HSE06 ΔSCF on r2SCAN+rVV10 geometries gives an F atom (bonded to Si of the surface; one of 3 alike) of reacted ClF3 (split into Cl (on Si) and 3 × F (on Si)) on (2×1)-reconstructed Si(100) surface with each dimer atom capped by one Cl (coverage 0.85 per nm²) (remark: not checked against measurements; other products may be lower) a F 1s core-electron binding-energy shift relative to molecular ClF₃ in the gas phase, F bound to Cl, mean over 3 atoms of -1.40 eV.

DFT-HSE06 predicts that the (Al_Ga–Ca_Ga) defect complex in beta-gallium(III) oxide (charge +1, spin 1, on the Ga site with 6 O at a mean 2.00 Å and the Ga site with 6 O at a mean 2.00 Å, about C1 symmetry, nucleus: Ga with 4 O at 1.80 to 1.92 Å, 3.86 Å from the atom with the most spin) has a ⁶⁹Ga quadrupole coupling constant of 37.8 MHz, an electric field gradient asymmetry parameter of 0.36, a local spin population from Voronoi analysis of -0.005 electrons, a Ns↑ − Ns↓ in the atom's PAW sphere of -0.004 electrons, a p-projected spin magnetization within the atom's PAW sphere of -0.009 electrons and a d contribution to the site's PAW-sphere spin magnetisation of 0.005 electrons.

r2SCAN-D4/SMD//B3LYP-D4 with no outer waters predicts that the aqueous conversion of [MoO3(HPO4)]²⁻ (tetrahedral, singlet, ligand bound by 1 phosphoryl O, protonated at phosphoryl O) to [MoO2(PO4)(OH)(H2O)]²⁻ (octahedral, singlet, ligand bound by 2 phosphoryl O) (balanced by liquid water; ligand, in any protonation state: phosphate) (remark: not checked against measurements) has a standard Gibbs energy difference (products − reactants) at 25 °C of 8.6 kJ/mol.

transition-state theory with Eckart tunneling on ωB97M-V//ωB97X-D3(BJ) predicts that the gas-phase abstraction Ru(C2H5)Cp(CO)2 + O → Ru(C2H4)Cp(CO)2 + OH (remark: not checked against measurements) has a log10 of the high-pressure-limit rate constant (cm³ molecule⁻¹ s⁻¹) at 100 °C of -13.0, a log10 of the high-pressure-limit rate constant (cm³ molecule⁻¹ s⁻¹) at 200 °C of -12.9, a log10 of the high-pressure-limit rate constant (cm³ molecule⁻¹ s⁻¹) at 300 °C of -12.7 and a log10 of the high-pressure-limit rate constant (cm³ molecule⁻¹ s⁻¹) at 400 °C of -12.6.

HSE06 (relaxed in HSE06) + transition-state theory with r2SCAN prefactors predicts that interstitial H in amorphous In-Ga oxide (In:Ga = 1:2) (180-atom sample no. 6) (remark: a learned potential made the glass; the activation energy is too high, to judge by measurements) has a log10 of the diffusion pre-exponential factor D0 in cm²/s, charge state +1, 100 to 400 °C of -1.9.

DD-RSH-CAM gives Nb on Y's site in rhombohedral YOF (R-3m) (remark: a further charge may be stable) a highest stable charge state of 2 e.

DFT-PBEsol gives the band of the free O-H stretch of hydrogen-bonded OH2 bonded to Mg (one mode per cell) at the reacting site before the step Mg-O-H* + HfCl4 → Mg-O-HfCl3* + HCl (earlier: MgCp2 binds at O-H and loses Cp as CpH, then H2O replaces the grafted group's Cp with OH, releasing CpH) on α-cristobalite SiO2(101) with 4.9 single silanols per nm² (1.6 nm² cell) (remark: not checked against measurements; other bonds also changed, which the equation doesn't show) an infrared band strength per cell for out-of-plane polarisation of 37 km/mol.

DFT-PBEsol gives the band of the rock of CH3 bonded to Al (mixed with the Al-C stretch of CH3 bonded to Al; 2 modes per cell) at the reacting site after the step AlMe3 → AlMe2* + Me* on clean Rh(111) (1.0 nm² cell) (remark: such values missed their lab check in r2SCAN+rVV10; the product may have lower forms) an intensity-weighted mean harmonic frequency of 637 cm⁻¹.

DFT-r2SCAN gives monoclinic (P21/c) HfO2 with Al on 6.25% of the cation sites and H on 3.12% of the anion sites (stress-free, one quasi-random Hf30Al2O62H2 cell) (remark: not checked against measurements) a mean electronic dielectric constant of 4.49.

RPBE on r2SCAN geometries gives Ga on W's site in amorphous Ru46W28N26 (mean over sites) (remark: not checked against measurements; a learned potential made the glass; only 2 sites gave a value) a substitutional defect formation energy (bulk Ga and bulk W reservoirs) of 0.71 eV.

DFT-r2SCAN gives AlN with dual cation substitution by In (16.7%) and Y (16.7%) in the layered-hexagonal (h-BN-type) phase, layers held planar (stress-free, one quasi-random Al32In8Y8N48 cell) (remark: not checked against measurements) a total energy difference with respect to the wurtzite phase of 267.7 meV per formula unit.

DFT-HSE06 gives interstitial H near the interface of monoclinic ZrO2(001) on amorphous SiO2 (1.5 Å into the amorphous SiO2 from interface 1, bonded to 1 O at charge +1, bonded to 1 Si at charge -1) (remark: one site in one model; a metastable level; includes a wider rearrangement of the stack; the H stays a proton, with its electrons on the stack's own atoms; this method missed its lab check) a thermodynamic transition level ε(0/-1) referenced to the valence band maximum of monoclinic ZrO₂ of 3.31 eV, a (0/-1) charge transition level below the CBM of monoclinic ZrO₂ of 1.90 eV, a (0/-1) charge transition level above the VBM of amorphous SiO₂ of 3.85 eV and a trap depth below the conduction band of amorphous SiO₂, 0/-1 transition of 3.62 eV.